Computed values

## BaInCrF6 [No. 156]
r2SCAN results
maximum atom-resolved spin moment: 2.541 μ_B

## MnFeNi5Ga [No. 38]
PET-OMat-S (machine-learned potential) results
bulk modulus: 104 GPa

## InCrS3 [No. 36]
r2SCAN results
net spin moment: 0.60 μ_B/atom

## InSiTe3 [No. 162]
TASK results
calculated largest eigenvalue gap in the neighborhood of the Fermi level: 1.053 eV
calculated electronic gap between occupied and empty levels: 1.053 eV

## Ga-III, (101)-oriented surface, 9.5 Å thick layer
PBEsol results
work function φ: 3.98 eV
experiment: Ga (Cmce): work function 4.35 eV (polycrystal, 273 K, photoemission)

## Au4CuGa2 [Pbam]
SevenNet-l3i5 (machine-learned potential) results
remark: without LO-TO splitting
maximum zone-center phonon frequency (no LO-TO splitting): 182 1/cm

## LaIr2In2 [No. 139], (100)-oriented surface, 4.3 Å thick layer
BEEF-vdW results
near-Fermi-level density of states (DOS, window half-width ≈ 0.2 eV): 0.547 states/eV per atom

## laurionite-type BaHOCl, (010)-oriented surface, 7.1 Å thick layer
HSE06 results
calculated bandgap energy: 5.46 eV

## Pd2PtAl [No. 123]
HSE06 results
remark: doubtful: it includes the strain energy of another functional's geometry
ΔH_mix relative to Pt3Al (Pm-3m) and Pd3Al (Pm-3m): 5.992 meV atom⁻¹

## NbPd2 [No. 71], (010)-oriented surface, 9.8 Å thick layer
PET-OMAD-S (machine-learned potential) results
surface energy per unit area: 2.44 J m-2

## Rh5Al, (101) thin film, ≈11-Å-thick layer, film plane {331} in the underlying cubic frame, outermost Rh exchanged for Ir
HSE06 results
calculated bandgap energy: 0.00 eV

## FeCo4Ga3 [P4/mmm], Os substituting for Fe, 1 in 4
PBEsol results
remark: doubtful
net spin magnetisation per cell: 19.37 μ_B

## Ta7Fe6 [R-3m], (10-11) surface, 8.4 Å film
PBEsol results
⟨dNN⟩: 2.511 angstrom
vertical distance between the film's topmost and bottommost nuclei: 7.513 angstrom
closest atom–atom distance: 2.312 angstrom

## HfTaSSe3 [No. 156], I substituting for S, substitution level 1/4
r²SCAN+D3(BJ) results
lattice parameter a: 3.647 angstrom
unit cell dimension c: 12.46 angstrom
average distance from the impurity site to the 3 nearest atoms: 2.961 angstrom
volume change per atom: 4.712 %

## Rh2InP [No. 59]
PBEsol results
mean atomic volume: 16.1 Å3/atom

## KTlCu2Cl4 [No. 23], (010)-oriented surface, 7.4 Å thick layer
HSE06 results
remark: doubtful: the cells may differ in a second way, such as a distortion that only some of them made, so their differences needn't come from the stated change
ionization potential: 7.00 eV

## KAuO2 [No. 63], (100)-oriented surface, 6.5 Å thick layer
r²SCAN+D4 results
electron affinity: 2.95 eV

## NbCu2 [No. 191], (10-10)-oriented surface, 11.0 Å thick layer
HISS results
work function φ: 5.15 eV

## HfZr4C2N3 [No. 107], Ta substituting for Zr (site 3 of 4), substitution level 1/20
r2SCAN results
near-Fermi-level density of states (DOS, window half-width ≈ 0.4 eV): 0.264 states/eV per atom

## Ca2AsI [No. 166], (11-20)-oriented surface, 10.8 Å thick layer
HSE06 results
calculated direct band gap: 1.845 eV

## Ti3Fe5RuSi3 [No. 44]
rev-vdW-DF2 results
remark: doubtful: the gap is so narrow that the bands may be inverted
harmonic average of the effective mass of holes over crystal directions: 0.338 m0

## GaAl2BAs4 [R3m], Si substituting for Ga, 1 in 4
r²SCAN+D3(BJ) results
remark: doubtful: it includes the strain energy of another functional's geometry
substitution energy E_sub: 1.44 eV

## Ti3InN [No. 65], neutral native N interstitial, simulation box of 30 atoms
BEEF-vdW results
near-Fermi-level density of states (DOS, window half-width ≈ 0.4 eV): 0.686 states/eV per atom

## CsICl6 [No. 166], neutral Cs vacancy, 32-site supercell, all Δμ = 0 relative to the elemental phases
r²SCAN+rVV10 results
formation enthalpy: 6.02 eV

## CaLaZn [No. 107], neutral Ca-on-Zn antisite defect, simulation box of 27 atoms
HISS results
near-Fermi-level density of states (DOS, window half-width ≈ 0.4 eV): 0.774 states/eV per atom

## Au5Cu4Ge [P4/mmm], (110) surface, 8.8 Å film
PBEsol results
surface energy per unit area: 1.11 J m-2

## RhCu3Ga3 [No. 176], (0001)-oriented surface, 4.1 Å thick layer
HSE06 results
remark: doubtful: it includes the strain energy of another functional's geometry
surface energy per unit area: 1.10 J m-2

## Ti4RhAg [No. 123], (110)-oriented surface, 8.5 Å thick layer
HSE06 results
work function φ: 4.02 eV

## LaO [No. 217], (110)-oriented surface, 10.5 Å thick layer
r2SCAN results
surface energy per unit area: 0.75 J m-2

## TaPd6Zn [No. 123], neutral Pd-on-Ta antisite defect, simulation box of 32 atoms
r2SCAN results
mean outward NN displacement Δr around the defect: 0.034 angstrom
largest host-atom relaxation distance: 0.044 angstrom

## Er2Ru3AuSn2 [No. 115]
PBEsol results
D_calc: 12.51 g/cm³
⟨dNN⟩: 2.812 angstrom
lattice parameter a: 4.616 angstrom
unit cell dimension c: 6.680 angstrom
mean Au–neighbor distance (8 nearest neighbors): 2.892 angstrom
mean Ru–neighbor distance (8 nearest neighbors): 2.836 angstrom

## RhTaO4 [No. 13], (001)-oriented surface, 7.7 Å thick layer
HSE06 results
calculated direct band gap: 2.198 eV